{"compound": "H/Si(111) at a coverage of one H on every top-layer Si atom", "system": "etch step (*Si)SiF3 + HCl(g) → *SiH + SiClF3(g) (HCl breaking the last Si-Si back bond), 1.15 nm² cell", "method": "transition-state theory on rev-vdW-DF2//r²SCAN+rVV10", "remark": "r2SCAN+rVV10 missed its lab check on barriers", "log10 of the reaction rate per free site in s⁻¹ from the gas phase at 1 Torr and 25 °C": -20.7, "log10 of the reaction rate per free site in s⁻¹ from the gas phase at 1 Torr and 250 °C": -10.8, "log10 of the reaction rate per free site in s⁻¹ from the gas phase at 1 Torr and 600 °C": -5.4, "decadic logarithm of the barrier-crossing rate constant in s⁻¹ from the adsorbed state at 25 °C": -14.3, "decadic logarithm of the barrier-crossing rate constant in s⁻¹ from the adsorbed state at 250 °C": -3.4}